monoclinic HfO2, nearest-neighbor C_O–S_O pair, charge -1, spin 1/2, on the O site with 4 Hf at a mean 2.20 Å and the O site with 3 Hf at a mean 2.08 Å, about C1 symmetry, nucleus: Hf with 5 O at 2.04 to 2.35 Å, 1 C at 2.17 Å and 1 S at 2.54 Å, 2.17 Å from the atom with the most spin | HSE06 (remark: this charge is never the stable one; the isotropic part lacks core polarization) | isotropic component of the ¹⁷⁷Hf hyperfine tensor: -16.6 MHz | axial part (A∥ − A_iso)/2 of the ¹⁷⁷Hf hyperfine tensor: 1.62 MHz
HfZrO4 (Pc), Sc on Hf's site next to Ta on Hf's site, polar orthorhombic phase, Hf and Zr in alternate (001) planes, charge -1, spin 1/2, about C1 symmetry, nucleus: Hf with 7 O at 2.04 to 2.27 Å, 3.79 Å from the atom with the most spin | PBEsol on HSE06 geometries (remark: hardly checked against measurements for such a metal; the isotropic part lacks core polarization) | isotropic component of the ¹⁷⁷Hf hyperfine tensor: 2.39 MHz | axial part (A∥ − A_iso)/2 of the ¹⁷⁷Hf hyperfine tensor: 0.48 MHz
corundum (Al2O3), nearest-neighbor Hf_Al–V_O pair, charge -1, spin 1, about C1 symmetry, nucleus: Hf with 5 O at 2.09 to 2.40 Å, part of the defect and with the most spin | PBEsol on HSE06 geometries (remark: hardly checked against measurements for such a metal; the ground state is unsure; the orbital term is left out, and may be large; the isotropic part lacks core polarization) | isotropic component of the ¹⁷⁷Hf hyperfine tensor: 11.1 MHz | axial part (A∥ − A_iso)/2 of the ¹⁷⁷Hf hyperfine tensor: 1.45 MHz
HfSiO4 (I41/amd), F on O's site next to a vacancy of O, charge 0, spin 1/2, about Cs symmetry, nucleus: Hf with 7 O at 2.08 to 2.27 Å, 2.98 Å from the atom with the most spin | HSE06 (remark: hardly checked against measurements for such a metal; this charge is never the stable one; the orbital term is left out, and may be large; the isotropic part lacks core polarization) | isotropic component of the ¹⁷⁷Hf hyperfine tensor: 45.6 MHz | axial part (A∥ − A_iso)/2 of the ¹⁷⁷Hf hyperfine tensor: 2.62 MHz